Simulation summary

Formula; Symmetry; Method; Remark; E_f [eV/atom]
Mg3GeN3; R-3; HSE06; -; -0.56
CoPd3Si8; Cmmm; r2SCAN; -; -0.22
Ir₃Al₅; P2/m; r2SCAN; -; -0.60
Al₄N₃P; Cm; r2SCAN; -; -1.15
Cs₂HgFBr₃; Immm; PET-MAD-S 1.6 (machine-learned potential); -; -1.74
BaCaCu₂P₂; P3̄m1; PBEsol; -; -0.84
PbGe₃O₈; Cmmm; r²SCAN+rVV10; doubtful: it includes the strain energy of another functional's geometry; -1.64
Rh₂Ni₃; I4/mmm; LDA; doubtful: it includes the strain energy of another functional's geometry; 0.10